Calculated properties

[r2SCAN+rVV10] Ag2F (10-10) [P-3m1] on Li3NbO4 (100) [I-43m] (remark: this method failed a lab check: work of separation): work of separation = 1.23 J/m²